DFT results

When orthorhombic dihafnium silicide [Pnma, no. 62] is calculated with DFT-r2SCAN, the plasma frequency ωp is 3.19 eV, the RMS Fermi velocity is 3.05 ×10⁵ m/s, the ρλ is 15.6 ×10⁻¹⁶ Ω m², the lowest free-carrier plasma energy is 3.00 eV, the maximum plasma frequency is 3.51 eV and the figure of merit ρλ along the optimal transport axis is 12.9 ×10⁻¹⁶ Ω m². When orthorhombic NbWMo4 [Cmmm, no. 65] is calculated with DFT-r2SCAN, the plasma frequency ωp is 7.05 eV, the RMS Fermi velocity is 8.13 ×10⁵ m/s, the ρλ is 8.59 ×10⁻¹⁶ Ω m², the lowest free-carrier plasma energy is 6.94 eV, the maximum plasma frequency is 7.24 eV and the figure of merit ρλ along the optimal transport axis is 8.26 ×10⁻¹⁶ Ω m². When trigonal YRhPt2Si2 [P-3m1, no. 164] is calculated with DFT-r2SCAN, the plasma frequency ωp is 5.18 eV, the RMS Fermi velocity is 7.39 ×10⁵ m/s, the ρλ is 14.6 ×10⁻¹⁶ Ω m², the lowest free-carrier plasma energy is 2.16 eV, the maximum plasma frequency is 6.15 eV and the figure of merit ρλ along the optimal transport axis is 10.6 ×10⁻¹⁶ Ω m². When trigonal Sr9Sb3N2 [P-3m1, no. 164] is calculated with r2SCAN+rVV10, the plasma frequency ωp is 2.11 eV, the RMS Fermi velocity is 5.19 ×10⁵ m/s, the ρλ is 59.0 ×10⁻¹⁶ Ω m², the lowest free-carrier plasma energy is 1.97 eV, the maximum plasma frequency is 2.17 eV and the figure of merit ρλ along the optimal transport axis is 55.6 ×10⁻¹⁶ Ω m². When tetragonal Ca2MgNi4Sb3 [P-4m2, no. 115] is calculated with DFT-r2SCAN, the plasma frequency ωp is 3.96 eV, the RMS Fermi velocity is 4.70 ×10⁵ m/s, the ρλ is 15.5 ×10⁻¹⁶ Ω m², the lowest free-carrier plasma energy is 3.64 eV, the maximum plasma frequency is 4.10 eV and the figure of merit ρλ along the optimal transport axis is 14.0 ×10⁻¹⁶ Ω m². When tetragonal V2Ir2Pd [P4/mbm, no. 127] is calculated with DFT-r2SCAN, the plasma frequency ωp is 3.60 eV, the RMS Fermi velocity is 2.99 ×10⁵ m/s, the ρλ is 13.1 ×10⁻¹⁶ Ω m², the lowest free-carrier plasma energy is 2.95 eV, the maximum plasma frequency is 4.63 eV and the figure of merit ρλ along the optimal transport axis is 7.85 ×10⁻¹⁶ Ω m². We ran r2SCAN+rVV10 on Sn2Bi [Fmmm] and found that its plasma frequency ωp is 7.67 eV, its RMS Fermi velocity is 11.5 ×10⁵ m/s, its ρλ is 10.2 ×10⁻¹⁶ Ω m², its lowest free-carrier plasma energy is 6.78 eV, its maximum plasma frequency is 8.15 eV and its figure of merit ρλ along the optimal transport axis is 9.40 ×10⁻¹⁶ Ω m². When tetragonal Ba4Sb2N [I4/mmm, no. 139] is calculated with r2SCAN+rVV10, the plasma frequency ωp is 2.29 eV, the RMS Fermi velocity is 4.08 ×10⁵ m/s, the ρλ is 45.2 ×10⁻¹⁶ Ω m², the lowest free-carrier plasma energy is 0.69 eV, the maximum plasma frequency is 2.76 eV and the figure of merit ρλ along the optimal transport axis is 32.1 ×10⁻¹⁶ Ω m².